First-principles data

Within r2SCAN, BaPbAs (No. 11) is found to have a mean Pb-site bond distance (CN = 2) of 3.223 angstrom.
Sr$_2$PbO$_2$S$_2$ (No. 12) was studied in r2SCAN, where its mean Pb-site bond distance (CN = 2) equals 2.078 angstrom.